Simulation summary

| compound | theory | minimum distance across the interface d_min [Å] | dipole-induced potential shift at the interface [eV] |
|---|---|---|---|
| Pd7Se4(110) (P21212)/Ba2CaWO6(101) (I4/m) | r2SCAN+rVV10 | 2.10 | 2.99 |
| Lu(0001) (P63/mmc)/AgInTe2(110) (I-42d) | r2SCAN+rVV10 | 2.87 | -0.76 |